Simulation summary

## 2H-WSe2 [P63/mmc, hexagonal], V_W–H_i center, 2H polytype, at the measured lattice, charge +1, atom: Se with 1 H at 1.49 Å and 2 W at 2.56 Å, 1.5 Å from the defect
HSE06 ΔSCF on r²SCAN geometries results
remark: such values missed their lab check, which had only other elements; the ground state's spin is unsure
core-level Se 3d binding-energy shift (relative to the perfect crystal): 0.96 eV

## ZnSe, Li_Zn–H_i center, charge 0, atom: Se with 1 Li at 2.39 Å and 3 Zn at 2.41 to 2.43 Å, 2.4 Å from the defect
r²SCAN ΔSCF results
remark: such values missed their lab check, which had only other elements
core-level Se 3d binding-energy shift (relative to the perfect crystal): -0.35 eV
initial-state part of the Se 3d shift (relative to the perfect crystal): -0.46 eV
final-state (screening) part of the Se 3d shift (relative to the perfect crystal): 0.11 eV

## Si, Bi_Si–Se_Si center, charge +1, atom: Se with 3 Si at 2.41 Å and 1 Bi at 3.21 Å, part of the defect
PBEsol ΔSCF on r²SCAN geometries results
remark: such values missed their lab check, which had only other elements; one k-point can split like atoms by about 0.3 eV; less sure, as charge may have moved towards the hole
core-level Se 3d binding-energy shift (relative to Se on Si's site at charge 0): 0.10 eV

## a-HfO2/1L-WSe2 heterostructure, Se atom (bonded to 3 W at 2.51 to 2.52 Å; 3.1 Å from the defect's centre; 1.6 Å into the monolayer WSe2 from the interface) at an O dangling bond (backed by two Hf) with F in place of the O (charge 0; 1.4 Å into the amorphous HfO2 from the interface) in a stack
PBEsol ΔSCF on HSE06+D3(BJ) geometries results
remark: atoms' shifts narrowly missed their lab check; one small model of the interface
core-level Se 3d binding-energy shift (relative to the mean line inside the monolayer WSe2 without the defect): -0.05 eV
initial-state part of the Se 3d shift (relative to the mean line inside the monolayer WSe2 without the defect): -0.05 eV
final-state (screening) part of the Se 3d shift (relative to the mean line inside the monolayer WSe2 without the defect): 0.00 eV